DFT results

With DFT (PBEsol), we obtain for AlTl2KF6 in Fm-3m, No. 225 (remark: without LO-TO splitting) an ω_max(Γ) of 572 cm^-1.
With HSE06 hybrid DFT, we obtain for tantalum monosulfide (TaS) in R-3m, No. 166 a calculated band-gap energy of 0.0 eV.